Computed values

formula	symmetry	system	theory	enthalpy of formation [eV atom⁻¹]
Mo$_{2}$Se$_{3}$S	P-6m2	-	r2SCAN+rVV10	-0.8
SrSb$_{2}$F$_{10}$	Cc	-	r2SCAN+rVV10	-2.9
Pb0.255Mg0.745S	Fm-3m	random alloy	r2SCAN+rVV10	-1.4
PtIrTe$_{4}$	P2/m	-	r2SCAN+rVV10	-0.4
Ca(Lu$_{x}$Al$_{1-x}$)$_{2}$O$_{4}$ (x = 0.125)	Pnma	random solid solution	DFT (r2SCAN)	-3.3
Gd$_{2}$TiRuO$_{7}$	Fd-3m	random solid solution	DFT (r2SCAN)	-3.0
Ba(Ru$_{x}$Cr$_{1-x}$)$_{2}$As$_{2}$ (x = 0.75)	I4/mmm	random solid solution	DFT (r2SCAN)	-0.8
TlReO$_{2}$F$_{4}$	P-42$_{1}$m	-	r2SCAN+rVV10	-2.1